1. O at the Σ17 (530)[001] symmetric tilt grain boundary in bcc W, interstitial, 1.14 solute atoms per nm²: r²SCAN (remark: the solute changed the boundary's structure) closest O-W approach 2.05 Å, O solute Bader net charge -1.27 e, dilation normal to the GB plane relative to the clean GB 0.06 Å